First-principles data

| Compound | Symmetry | Case | Theory | Remark | Result |
|---|---|---|---|---|---|
| CuAl5O8 | F-43m, #216 | - | HSE06 hybrid DFT | - | V/N 9.2 Å3/atom |
| Os4Si3Ge | R3 | - | r2SCAN meta-GGA | - | V/N 13.8 Å3/atom |
| GaNbO4 | C2/m, #12 | -0.75% biaxial strain in the (001) plane | DFT (PBEsol) | without LO-TO splitting | ω_max(Γ) 905 cm^-1 |
| CaAg2SiS4 | I222 | - | HISS | - | harmonic mean of the directional hole effective masses 0.385 m_e; shear modulus (VRH average) 13.10 GPa; polycrystalline Young's modulus (Hill) 36.03 GPa; highest phonon frequency at q = 0 for the cell used in the calculation 535.1 cm^-1; ν_VRH 0.375; polycrystalline P-wave velocity 4.040 km s⁻¹ |
| Si2GeSn | P3m1 | at 1 GPa | optB88-vdW | - | V/N 24.3 Å3/atom |
| LiRbS | P42/mmc, #131 | - | evGW0@r²SCAN | - | calculated bandgap energy 3.34 eV |
| WTi3N4 | Cmm2, #35 | - | PET-OMat-S (machine-learned potential) | - | lowest zone-center optical phonon frequency (negative if imaginary) 239.2 cm^-1 |
| Li2MgH4 | I4/mmm | - | r²SCAN-L | - | formation energy from the elements -0.26 eV atom⁻¹ |
| LiCuTe | F-43m, #216 | - | DFT-LDA | - | calculated Eg^dir 0.780 eV |
| Al5P3As2 | R3m, #160 | - | HSE06 hybrid DFT | - | calculated bandgap energy 2.06 eV |
| Co4PtAl5 | P4/mmm, #123 | - | r²SCAN+rVV10 | - | calculated bandgap energy 0.00 eV |
| SrZrAu2 | P4/mmm, #123 | - | vdW-DF2 | - | formation energy from the elements -0.66 eV atom⁻¹ |